DFT results

bare Mo(110), surface Mo atom (bonded to 2 H and 10 Mo, and to S of the adsorbate; 0.1 Å above the adsorbate-free surface's top heavy atom) beside reacted H2S (split into S (on Mo) and 2 × H (on Mo)), coverage 0.89 per nm²; r2SCAN+rVV10 (remark: other products may be lower); bond length Mo-H 2.01 Å; shortest bond length Mo-Mo 2.75 Å; longest bond length Mo-Mo 3.18 Å; bond length Mo-S (to the adsorbate) 2.75 Å